Computed values

formula  symmetry  method  remark  E$_{mix}$ (ref. YAlO$_{3}$ and ScAlO$_{3}$, both R-3c) [meV per atom]
rhombohedral YScAl$_{2}$O$_{6}$  R32, No. 155  GGA-PBE  doubtful: the cell and its end members may not have kept one structure  13.59